When Tl4OTe (No. 11) is calculated with r²SCAN+rVV10, the permittivity at 633 nm (ε1) is 15 and the permittivity at 633 nm (ε2) is 9.0.